Calculated properties

formula & symmetry & case & theory & remark & result \\
\hline
AlAuS$_{2}$ & I$\bar{4}$2d, tetragonal & - & r²SCAN & - & ΔE$_{f}$ -0.7 eV/atom \\
SnIrO4 & P21/c & - & r²SCAN & - & mass density 9.09 g cm⁻³; E$_{compound}$ − E$_{competing}$ phases 53 meV per atom; cohesive energy of the solid 4.98 eV/atom \\
Fe$_{7}$Ta$_{6}$ mu phase & - & - & r²SCAN & - & lowest E$_{f}$ (antisite pair) 0.50 eV \\
Bi$_{2}$CaBa$_{2}$ & Cmc2$_{1}$, orthorhombic & - & HSE06 with spin-orbit coupling & - & computed E$_{gap}$ 0.9 eV \\
Ta$_{3}$C & R$\bar{3}$m, rhombohedral & - & PBEsol & - & modulus of rigidity 52 GPa; Young modulus 147 GPa \\
Sn$_{2}$CuLa$_{3}$ & Pnma, orthorhombic & - & PBEsol & - & mass density 6.98 g cm⁻³; E$_{compound}$ − E$_{competing}$ phases 15 meV per atom; electronic density of states at the Fermi level N(E$_{F}$) 0.91 per eV per atom \\
Be2GeSiN4 & Pc & (032) surface & r²SCAN & may be polar & surface formation energy 2.4 J m-2 \\
NbErN$_{2}$ & Pnma, orthorhombic & V$_{\mathrm{N}}$[0] & r²SCAN & 4f moments left out & change in total cell magnetization due to one vacancy 0.00 μB \\
(111)-oriented orthorhombic CoLa$_{2}$O$_{4}$ surface & - & - & r²SCAN & - & surface formation energy 1.0 J m-2 \\
(02$\bar{1}$)-oriented ordered NiGe$_{0.125}$Si$_{0.875}$ surface & P$\bar{1}$, triclinic & treated as non-magnetic & r²SCAN & - & surface formation energy 1.9 J m-2 \\
HgCu$_{2}$SiSe$_{3}$S & Cm, monoclinic & - & r²SCAN & - & incompressibility 69 GPa \\
gamma-Mg$_{2}$GeO$_{4}$ & - & - & derived from a search for surface states (r2SCAN) & - & bulk bandgap retention at the surface with a semilocal functional 65 % \\
GaY$_{3}$N & Pm$\bar{3}$m, cubic & - & r²SCAN & - & modulus of rigidity 71 GPa; Young modulus 171 GPa \\
(100)-oriented olivine Cd$_{2}$GeO$_{4}$ surface & - & against: water & HSE06, as a correction to r2SCAN & - & IP (HSE06) 6.88 eV; electron affinity χ calculated with HSE06 4.07 eV \\
K$_{2}$Cs$_{2}$OBr$_{2}$ & I4/mmm, tetragonal & - & r2SCAN+rVV10 & - & cell volume per atom 35 Å³ per atom \\
La$_{2}$Sr$_{2}$O$_{5}$ & Cmcm, orthorhombic & - & PBEsol & - & mass density 5.76 g cm⁻³; E$_{compound}$ − E$_{competing}$ phases 57 meV per atom \\
(010)-oriented Mo$_{8}$Sc$_{15}$PrO$_{48}$ surface & Fmm2, orthorhombic & - & r²SCAN & - & surface formation energy 0.8 J m-2 \\
AlZr$_{2}$C MAX phase & P6$_{3}$/mmc, hexagonal & Cl$_{\mathrm{i}}$ & r²SCAN & with one Al atom pushed out of its site, with the framework broken & E$_{bind}$ (single Cl interstitial) 2.32 eV \\
CaHfN2 & R-3m & - & r²SCAN & - & ΔE$_{f}$ -1.8 eV/atom \\
CuLi$_{3}$O$_{3}$ & P4$_{2}$/mnm, tetragonal & - & an optimally tuned hybrid (PBE-based, with a spin-orbit correction) & - & computed direct–fundamental bandgap difference (optimally tuned hybrid functional) 0.15 eV \\
Lu2Zn17 & R-3m & (0001) surface & PET-MAD, on structures that it relaxed and DFT didn't & on the LuZn3 side of (0001), next to Lu and Zn & energy barrier for dissociating gaseous N$_{2}$ on the surface from a machine learning force field (MLFF), with structures optimised by the same model 0.51 eV; ΔE‡(N$_{2}$* dissociation, MLIP//MLIP) 1.06 eV; N$_{2}$ dissociation TS energy from a machine-learning potential on structures it optimized 0.515 eV; E$_{ads}$(dissociated N$_{2}$, adjacent fragments, MLIP//MLIP) -1.42 eV \\
Hf2Cu2In & P42/mnm & (100) surface & r²SCAN & - & surface formation energy 2.1 J m-2 \\
GaZn$_{2}$AgO$_{4}$ & Pmn2$_{1}$, orthorhombic & - & HSE06 & - & computed E$_{gap}$ 2.0 eV \\
Ga$_{3}$ZnON$_{3}$ & P1, triclinic & - & HSE06 & - & computed direct gap E$_{g}$^dir 2.61 eV; computed band gap including spin-orbit coupling 2.61 eV; mass density 5.98 g cm⁻³; E$_{compound}$ − E$_{competing}$ phases 33 meV per atom \\